DFT results

Within r2SCAN, the (01-12) surface of Ni2ZnSn2 (space group P-3m1) (no spin) is found to have a surface energy γ of 0.95 J/m^2.
The (001) surface of Hf2CsTe3Se (space group P21/m) was studied in r²SCAN+rVV10, where its surface energy γ equals 0.23 J/m^2.
The (101) surface of SnCd2SiP4 (space group I-4) was studied in r2SCAN, where its surface energy γ equals 0.83 J/m^2.
Within r²SCAN+U+rVV10, the (001) surface of Fe5Mg3Na2O10 (space group P-1) is found to have a surface energy γ of 0.68 J/m^2.
Within r2SCAN, the (001) surface of Co2Ge (space group Pnma) is found to have a surface energy γ of 1.52 J/m^2.
Within r²SCAN+rVV10, the (0001) surface of NbRbSe2 (space group P63/mmc) (remark: may be polar) is found to have a surface energy γ of 1.11 J/m^2.
The (010) surface of Cs2Ba4CuZn4Ge4Si25 (space group P1) was studied in r2SCAN, where its surface energy γ equals 0.84 J/m^2.
Within r2SCAN, the (001) surface of Pd2Cu10AgAu11 (space group P-4m2) is found to have a surface energy γ of 0.97 J/m^2.
Within r²SCAN+rVV10, the (101) surface of Be2Hg16GdLiSe20 (space group P-4) (remark: perhaps lowered by a distortion) is found to have a surface energy γ of 0.39 J/m^2.
Within r2SCAN, the (01-11) surface of Sn2In5Sc3Zn2O18 (space group P3) (remark: may be polar) is found to have a surface energy γ of 1.60 J/m^2.
Within r2SCAN, the (2-10) surface of Sn5O6 (space group P-1) is found to have a surface energy γ of 0.42 J/m^2.
The (001) surface of Cu2CaO3 (space group Pmmn) was studied in r²SCAN+U+rVV10, where its surface energy γ equals 1.07 J/m^2.
Within r2SCAN, the (01-15) surface of Sc7O3N4 (space group R3m) is found to have a surface energy γ of 1.47 J/m^2.
Within r²SCAN+rVV10, the (111) surface of InCl (space group P4/nmm) is found to have a surface energy γ of 0.26 J/m^2.
The (001) surface of Pd2GeSi (space group P21/m) was studied in r2SCAN, where its surface energy γ equals 1.12 J/m^2.
The (010) surface of double perovskite WCaSr2O6 (space group P21/c) was studied in r2SCAN (remark: perhaps lowered by a distortion), where its surface energy γ equals 1.12 J/m^2.